DFT results

| Formula | System | Theory | Remark | E − E(O on surface) [eV] |
|---|---|---|---|---|
| interstitial oxygen just below the aluminum-terminated (100) surface of RuAl | most favorable subsurface site in the top 2.15 Å for the most weakly adsorbed atom at a coverage of 9.8 O atoms per nm² (7 per supercell), the rest left on the surface | rev-vdW-DF2 | this method missed its lab check on pure metals; the layer reconstructs the surface, and other reconstructions may be lower; metastable, as a structure with a displaced host atom lies lower | 0.99 |